Simulation summary

Task: estimate the r2SCAN meta-GGA result for fluorine incorporated in place of oxygen in a low-density amorphous InGaZnO4 network (mass density 4.75 g/cm³) (charge +1, as a fluoride ion, with F bonded to In at 2.10 Å, In at 2.21 Å) (remark: a learned potential made the glass).
Answer: ω_max of the defect (harmonic, host fixed) 412 1/cm and AIM charge q(F) of that atom -0.78 e